Computed values

[r2SCAN+rVV10] Bi3InAu4Ba2 (P-4m2): plasma frequency ω_p = 3.61 eV, RMS Fermi velocity = 6.23 ×10⁵ m/s, bulk resistivity × electron mean free path = 24.6 ×10⁻¹⁶ Ω m², smallest principal plasma frequency = 2.07 eV, highest plasma frequency ω_p in any direction = 4.17 eV, ρλ along the most favorable axis = 18.8 ×10⁻¹⁶ Ω m²
[r²SCAN] Ga2Cu2PtPdTi2 (P-4m2): plasma frequency ω_p = 2.59 eV, RMS Fermi velocity = 2.98 ×10⁵ m/s, bulk resistivity × electron mean free path = 23.3 ×10⁻¹⁶ Ω m², smallest principal plasma frequency = 2.52 eV, highest plasma frequency ω_p in any direction = 2.63 eV, ρλ along the most favorable axis = 22.3 ×10⁻¹⁶ Ω m²
[r²SCAN] CuPaGeO (P4/nmm): plasma frequency ω_p = 1.30 eV, RMS Fermi velocity = 2.15 ×10⁵ m/s, bulk resistivity × electron mean free path = 66.7 ×10⁻¹⁶ Ω m², smallest principal plasma frequency = 0.87 eV, highest plasma frequency ω_p in any direction = 1.47 eV, ρλ along the most favorable axis = 53.1 ×10⁻¹⁶ Ω m²
[r²SCAN] AgCuMg4La2 (Amm2): plasma frequency ω_p = 3.33 eV, RMS Fermi velocity = 4.28 ×10⁵ m/s, bulk resistivity × electron mean free path = 20.0 ×10⁻¹⁶ Ω m², smallest principal plasma frequency = 3.06 eV, highest plasma frequency ω_p in any direction = 3.77 eV, ρλ along the most favorable axis = 16.2 ×10⁻¹⁶ Ω m²
[r²SCAN] Ru2Np (Fd-3m): plasma frequency ω_p = 3.84 eV, RMS Fermi velocity = 3.25 ×10⁵ m/s, bulk resistivity × electron mean free path = 12.3 ×10⁻¹⁶ Ω m², spin polarisation of the current = -6 %
[r2SCAN+rVV10] Ag2Cs3Br6 (I4/mmm): plasma frequency ω_p = 1.91 eV, RMS Fermi velocity = 6.03 ×10⁵ m/s, bulk resistivity × electron mean free path = 81.8 ×10⁻¹⁶ Ω m², smallest principal plasma frequency = 0.02 eV, highest plasma frequency ω_p in any direction = 2.33 eV, ρλ along the most favorable axis = 54.6 ×10⁻¹⁶ Ω m²
[r²SCAN] GaTi5Te2 (I4/mcm): plasma frequency ω_p = 2.56 eV, RMS Fermi velocity = 2.32 ×10⁵ m/s, bulk resistivity × electron mean free path = 19.0 ×10⁻¹⁶ Ω m², smallest principal plasma frequency = 2.16 eV, highest plasma frequency ω_p in any direction = 3.22 eV, ρλ along the most favorable axis = 13.0 ×10⁻¹⁶ Ω m²
[r²SCAN] YGa2Si (P4/mmm): plasma frequency ω_p = 7.52 eV, RMS Fermi velocity = 10.5 ×10⁵ m/s, bulk resistivity × electron mean free path = 9.91 ×10⁻¹⁶ Ω m², smallest principal plasma frequency = 7.35 eV, highest plasma frequency ω_p in any direction = 7.85 eV, ρλ along the most favorable axis = 9.08 ×10⁻¹⁶ Ω m²